{"compound": "dissociation of adsorbed SiH(CH₃)₂ into adsorbed Si(CH₃)₂ and H on Ni(111)", "method": "r2SCAN+rVV10//rev-vdW-DF2", "remark": "the same calculation in rev-vdW-DF2 missed its lab check", "forward activation barrier from the adsorbed reactant [eV]": 0.03}
{"compound": "cyclo[CCH₂CH₂CHCHCHCH₂CH]* + * → cyclo[CCCH₂CH₂CHCHCHCH₂]* + H* over Rh(211)", "method": "rev-vdW-DF2", "remark": "this method missed its lab check", "forward activation barrier from the adsorbed reactant [eV]": 0.37}
{"compound": "dissociation of adsorbed Cu(C₂H₅) into adsorbed Cu(C₂H₄) and H on Cu(111)", "method": "RPBE//rev-vdW-DF2", "remark": "the barrier may be too low, as DFT didn't follow the whole path", "forward activation barrier from the adsorbed reactant [eV]": 0.95}
{"compound": "fragmentation SiH₃N(CH₃)₂(a) → N(CH₃)₂(a) + SiH₃(a) on (210)-oriented TiSi with silicon termination (axis convention b < c < a)", "method": "rev-vdW-DF2", "remark": "this method missed its lab check", "forward activation barrier from the adsorbed reactant [eV]": 0.58, "ETS − E(gas-phase reactant) [eV]": -1.07}
{"compound": "reaction Ni(iPr-dad)2* → Ni(CH3CH(CH3)NCHCHNC(CH3)CH3)(iPr-dad)* + H* on Al/Ni-terminated NiAl(110)", "system": "iPr-dad: 1,4-diisopropyl-1,4-diazabutadiene", "method": "optB88-vdW//rev-vdW-DF2", "remark": "the same calculation in rev-vdW-DF2 missed its lab check", "forward activation barrier from the adsorbed reactant [eV]": 0.65, "ETS − E(gas-phase reactant) [eV]": -0.74}
{"compound": "*CH₂N → *CH₂ + *N on the Al/Ir-terminated IrAl(110) facet", "method": "optB88-vdW//rev-vdW-DF2", "remark": "the same calculation in rev-vdW-DF2 missed its lab check", "forward activation barrier from the adsorbed reactant [eV]": 2.00}
{"compound": "elementary step CpH* → (Cp)* + H* over Ir(211)", "method": "optB88-vdW//rev-vdW-DF2", "remark": "the same calculation in rev-vdW-DF2 missed its lab check", "forward activation barrier from the adsorbed reactant [eV]": 0.82, "ETS − E(gas-phase reactant) [eV]": -2.38}
{"compound": "reaction MoO2(CH3C(O)CHC(CH2)O)(acac)* → MoO2(acac)* + CH3C(O)CHC(CH2)O* on Mo(111)", "system": "acac: acetylacetonate", "method": "rev-vdW-DF2", "remark": "this method missed its lab check", "forward activation barrier from the adsorbed reactant [eV]": 0.57}
{"compound": "the reaction SiClI2* → SiClI* + I* on Si-terminated IrSi(011) (axes b < a < c)", "method": "optB88-vdW//rev-vdW-DF2", "remark": "the same calculation in rev-vdW-DF2 missed its lab check", "forward activation barrier from the adsorbed reactant [eV]": 0.02}
{"compound": "reaction Ru(CH2CHCH2)(CH2CHCH)(cod)* → Ru(CH2CHCH2)(cod)* + CH2CHCH* on Ru(0001)", "system": "cod: 1,5-cyclooctadiene", "method": "optB88-vdW//rev-vdW-DF2", "remark": "the same calculation in rev-vdW-DF2 missed its lab check", "forward activation barrier from the adsorbed reactant [eV]": 0.67}
{"compound": "CH₂C(CH)CH_ads → CH₂CCH_ads + CH_ads step on the Ru/Si-terminated surface of CsCl-type RuSi(110)", "method": "rev-vdW-DF2", "remark": "this method missed its lab check", "forward activation barrier from the adsorbed reactant [eV]": 1.05}
{"compound": "the reaction SiH2Br* → SiHBr* + H* on Si-terminated TaSi2(10-12)", "method": "optB88-vdW//rev-vdW-DF2", "remark": "the same calculation in rev-vdW-DF2 missed its lab check; further bonds break past the saddle", "forward activation barrier from the adsorbed reactant [eV]": 0.06}
{"compound": "N(CH₃)₂ detachment step on Al–Co-terminated CoAl(110) (AlCp(N(CH₃)₂)2* → AlCp(N(CH₃)₂)* + N(CH₃)₂*)", "method": "RPBE//rev-vdW-DF2", "remark": "the program warned about an electronic state", "forward activation barrier from the adsorbed reactant [eV]": 0.61}
{"compound": "hydrogen transfer from adsorbed Ta(NH₃)Br₂ to the N-terminated ε-TaN(101̄1) surface to form adsorbed Ta(NH₂)Br₂", "method": "RPBE//rev-vdW-DF2", "forward activation barrier from the adsorbed reactant [eV]": 0.99}
{"compound": "reaction Rh(C2H4)(Cp)* → Rh(Cp)* + C2H4* on Si-terminated MnP-type RhSi(011) (axes b < a < c)", "method": "optB88-vdW//rev-vdW-DF2", "remark": "the same calculation in rev-vdW-DF2 missed its lab check", "forward activation barrier from the adsorbed reactant [eV]": 0.47}
{"compound": "*CH₃NH₂ → *CH₂NH₂ + *H on the Co/Si-terminated CoSi₂(110) facet", "method": "rev-vdW-DF2", "remark": "this method missed its lab check", "forward activation barrier from the adsorbed reactant [eV]": 1.16, "ETS − E(gas-phase reactant) [eV]": -0.05}